First-principles data

## TiSiNbGe3 (C2, No. 5), Si_{Nb}^{0}, 36-atom supercell
HSE12s results
density of states within about 0.4 eV of the Fermi level: 0.303 states/eV per atom

## NbCuSe2 (P63mc), (11-20) surface, 8.8 Å film
BEEF-vdW results
electron affinity: 4.63 eV

## HfTiPdCu (P4mm, No. 99)
PET-OMat-S (machine-learned potential) results
shear modulus (Hill average): 61.11 GPa
Young's modulus (Hill average): 159.0 GPa
elastic constant C11: 184.6 GPa
elastic constant C12: 110.3 GPa
elastic constant C13: 103.1 GPa
elastic constant C33: 195.2 GPa

## Ti4NbCN4 (R3m, No. 160), V_{N}^{0} (site 1 of 4), relative to the pure elements, supercell of 40 atoms
DFT-HSE06 results
remark: doubtful: it includes the strain energy of another functional's geometry
formation energy: 2.56 eV

## SnPbS2 (Pmmm, No. 47), Sb_{S} (next to 2 Pb and 4 Sn), 1/12 substitution
r²SCAN+rVV10 results
remark: doubtful: it includes the strain energy of another functional's geometry
substitution energy: 1.71 eV

## W6Ag (R-3)
EAM (force field) results
remark: without LO-TO splitting
highest zone-center phonon frequency: 208 cm⁻¹

## Cu3Au-type Pt3In, Bi_{In}, 1/8 substitution
r²SCAN+SOC results
density of states within about 0.4 eV of the Fermi level: 0.583 states/eV per atom

## AgBiTe2 (R-3m), neutral Ag vacancy, 28-atom cell
DFT-PBEsol results
density of states within about 0.4 eV of the Fermi level: 0.336 states/eV per atom

## rutile GeO2 (P42/mnm), Pb substituting for Ge, 1 in 8
DFT-r2SCAN results
remark: doubtful
substitution energy: 3.92 eV

## CsKPt2O4 (Amm2, No. 38), (010) surface, thickness t = 10.2 Å
DFT-r2SCAN results
density of states within about 0.2 eV of the Fermi level: 0.519 states/eV per atom

## Cd3SnSe4 (P4/mmm, No. 123), Se_{Cd}^{0} (site 1 of 2), 32-atom supercell
BEEF-vdW results
density of states within about 0.4 eV of the Fermi level: 0.139 states/eV per atom

## InAl3P2As2 (P3m1), S substituting for P (next to 1 Al and 3 In), 1 in 18
DFT (LDA) results
remark: doubtful: it includes the strain energy of another functional's geometry
substitution energy: -0.03 eV